compound; space group; system; theory; result
NiCo2Pd; P4mm; -; HLE17; "near-Fermi-level density of states (DOS, window half-width ≈ 0.2 eV) 0.910 states/eV per atom; mean carrier speed at the Fermi energy 3.319 10⁵ m/s; spin polarization near the Fermi level -72.95 %; highest spin magnetic moment among all atomic sites 1.837 Bohr magnetons"
BaCdW2O8; I-4m2; -; HSE06; E_form -2.16 eV atom⁻¹
Mg5PdAl; P4/mmm; with the lattice vectors of Mg5PdIn; r²SCAN; "average nearest-neighbor distance ⟨dNN⟩ 2.823 Å; average nearest-neighbor distance at the 12-coordinate Al site 3.117 Å"
InGaBP3; P3m1; ε_biax = +1% in the (0001) plane, all other strains zero; HSE06; calculated VBM–CBM gap 0.85 eV
NbS2; R-3m; -; BEEF-vdW; lowest optical phonon frequency at Γ (imaginary shown as negative) 202.9 cm⁻¹
PdPt2Sb2; R-3m; -1% uniaxial strain parallel to [1-100]; PBEsol; lowest optical phonon frequency at Γ (imaginary shown as negative) 75.08 cm⁻¹
Ca2RuZn6; P-3m1; -; LDA; near-Fermi-level density of states (DOS, window half-width ≈ 0.2 eV) 0.388 states/eV per atom
rock-salt SrO; Fm-3m; +1% uniaxial strain along [110], other dimensions held; r²SCAN; "average nearest-neighbor distance ⟨dNN⟩ 2.585 Å; minimum first-shell coordination distance d_min of Sr 2.585 Å; d_max from Sr to its first coordination shell 2.598 Å"